Zr$_6$MoWN$_{12}$ [Cm] / r²SCAN / computed bandgap energy 1.89 eV